First-principles data

BiSbSe2Te, two-dimensional structure, bilayer, 0° twist, Se atop Te | PBE+D3 | E_vac − E_CBM: 4.7 eV
ordered InSe0.5S0.5, two-dimensional structure, bilayer, 180° twist, Se on top of In | LDA (remark: doubtful) | E_vac − E_CBM: 5.2 eV